When $\mathrm{Si_{C}}$ (next to 3 Hf and 3 Ti) in Ti$_{3}$Hf$_{2}$C$_{2}$N$_{3}$ (No. 8) (16.7% Si doping) is calculated with DFT-PBEsol, the a is 10.33 Å, the unit-cell edge length b is 3.128 Å, the cell parameter along the c axis is 7.702 Å, the ⟨d⟩ from the doped site to its 6 NNs is 2.390 Å and the atomic volume change ΔΩ/Ω$_{0}$ is 3.762 %.
When SiGe (No. 12) is calculated with MACE-MPA-0 (machine-learned potential), the volume is 21.7 Å^3/atom.
We ran DFT (LDA) on a 2D form of Bi2SSeTe and found that its effective mass of electrons is 0.10 m₀.
We ran DFT (LDA) on a nanosheet of Sn$_{2}$SSe (No. 38) (3 ML) (remark: doubtful) and found that its effective mass of electrons is 1.06 m₀.
We ran DFT-PBEsol on $\mathrm{Ta_{Nb}}$ in titanium niobium carbide (TiNbC$_{2}$) (No. 166) (1 out of 7) and found that its density of states within about 0.4 eV of the Fermi energy is 0.308 states/eV per atom.
When the (010) face of sodium lithium aluminum oxide (NaLiAl$_{2}$O$_{4}$) (No. 12) (7.1 Å thick film) is calculated with WC, the ionization potential (IP) is 5.29 eV.
When Si$_{2}$Sb$_{3}$AsO$_{14}$ (No. 143) is calculated with PBE+D2 (remark: doubtful: it includes the strain energy of another functional's geometry), the enthalpy of mixing ΔH$_{mix}$ from the P63/m end members SiSb$_{2}$O$_{7}$ and SiAs$_{2}$O$_{7}$ is 7.640 meV atom⁻¹.
When $\mathrm{Co_{Al}}$ (next to 6 Al, 1 Cu and 4 Pt) in intermetallic PtCuAl$_{3}$ (No. 164) (1 out of 18) is calculated with optB86b-vdW (remark: doubtful: it includes the strain energy of another functional's geometry), the ΔE$_{sub}$ is 1.44 eV.
When the (11$\bar{2}$0) face of titanium niobium aluminum carbide (TiNbAlC) (No. 187) (6.1 Å thick film) is calculated with DFT-PBE, the density of states within about 0.2 eV of the Fermi energy is 0.652 states/eV per atom.
When a strontium hydride(110) slab (No. 225) (10.4 Å thick film) is calculated with DFT (LDA), the ionization potential (IP) is 3.37 eV.
When TaNbAsP (No. 7) is calculated with DFT-r2SCAN (remark: doubtful: it includes the strain energy of another functional's geometry), the enthalpy of formation is -0.87 eV/atom.
We ran MACE-MPA-0 (machine-learned potential) on a neutral N-on-C antisite in Hf4C3N (Pm-3m) (32-atom cell, from the pure elements) and found that its ΔE$_{f}$ is -1.83 eV.
We ran BLYP on a (100)-oriented film of intermetallic NiPt (≈9-Å-thick layer, film plane {111} in the underlying cubic frame, outermost Pt exchanged for Pd) and found that its E$_{vac}$ − E$_{F}$ is 4.62 eV.
We ran MACE-MPA-0 (machine-learned potential) on a nanosheet of α-tin selenide (1 ML) (remark: doubtful: it includes the strain energy of another functional's geometry) and found that its enthalpy of formation is -0.40 eV/atom.
We ran r2SCAN+D3(BJ) on a Nb$_{3}$CN$_{2}$(11$\bar{2}$0) slab (No. 187) (4.5 Å thick film) and found that its density of states within about 0.2 eV of the Fermi energy is 0.779 states/eV per atom.
We ran HSE06@PBE on the (001) surface of θ-Al2O3 (C2/m) (16.5 Å film) and found that its theoretical band gap is 4.59 eV. As measured, bulk Al2O3 (θ, C2/m) has a band gap of 7.4 eV.
We ran DFT-PBE on a BaCd$_{2}$CTe(11$\bar{2}$0) slab (No. 156) (8.8 Å thick film) and found that its theoretical lowest direct bandgap is 0.666 eV.
When a lithium indium telluride(11$\bar{2}$0) slab (No. 156) (6.9 Å thick film) is calculated with DFT-PBE, the mean distance to the closest neighbouring atom is 2.724 Å, the height difference between the highest and lowest nuclei in the film is 5.183 Å and the shortest nearest-neighbor distance is 2.654 Å.
When a C54 titanium digermanide(100) slab (No. 70) (5.0 Å thick film) is calculated with optB88-vdW, the E$_{vac}$ − E$_{F}$ is 4.18 eV.
When O substituting for F in CaCuF4 (I4/mcm) (1 in 16) is calculated with DFT-PBE, the theoretical widest band gap in the vicinity of the Fermi level is 3.206 eV and the theoretical electronic gap between occupied and empty levels is 0.234 eV.
We ran PET-OMat-S (machine-learned potential) on $\mathrm{Sb_{Te}}$ in 2H-molybdenum ditelluride (No. 194) (1 out of 16) (remark: doubtful: it includes the strain energy of another functional's geometry) and found that its ΔE$_{sub}$ is 0.93 eV.
When a neutral C interstitial in graphite (C) (P63/mmc) (36-atom cell, from the pure elements) is calculated with LCBOP (force field) (remark: doubtful: it includes the strain energy of another functional's geometry), the ΔE$_{f}$ is 24.51 eV.
We ran DFT-PBEsol on $\mathrm{Sb_{Ge}}$ (next to 3 Si and 1 Sn) in SnSi$_{5}$C$_{4}$Ge$_{2}$ (No. 146) (1 out of 4) and found that its ΔE$_{sub}$ is 1.49 eV.
When KAgLi$_{2}$Ta$_{2}$Nb$_{2}$O$_{12}$ (No. 146) is calculated with MACE-MPA-0 (machine-learned potential), the B$_{0}$ is 72 GPa.
When Pd$_{4}$Se$_{5}$S$_{3}$ (No. 146) is calculated with DFT-PBE, the volume is 19.5 Å^3/atom.
When Cd3Hg3Se2STe3 (Cm) is calculated with DFT-PBE, the volume is 33.0 Å^3/atom.
When Ga$_{2}$AsCl (No. 31) is calculated with DFT-PBEsol, the enthalpy of formation is -0.42 eV/atom.
When Sb$_{4}$Se$_{3}$Te$_{2}$S (No. 8) is calculated with r2SCAN+D4 (remark: doubtful: the gap is so narrow that the bands may be inverted), the effective mass of electrons is 0.20 m₀.
When a MoSi2-type Zr$_{2}$Pd(100) slab (No. 139) (8.3 Å thick film) is calculated with MACE-MPA-0 (machine-learned potential), the surface energy per unit area is 1.79 J m-2.
When $\mathrm{Al_{Co}}$ (site 1 of 4) in intermetallic TiTa$_{2}$NbCo$_{8}$ (No. 156) (12.5% Al doping) is calculated with DFT-PBE, the density of states within about 0.4 eV of the Fermi energy is 1.297 states/eV per atom, the near-E$_{F}$ spin polarization is -3.94 %, the total spin magnetic moment of the cell is 0.824 μ_B and the highest spin magnetic moment among all atomic sites is 0.382 μ_B.
We ran PBE+D3 on In3AlO6 (R3) and found that its effective mass of electrons is 0.19 m₀.
When a sheet of ZrSe3 (P21/m) (2 layers) is calculated with DFT (LDA), the E$_{vac}$ − E$_{F}$ is 5.39 eV.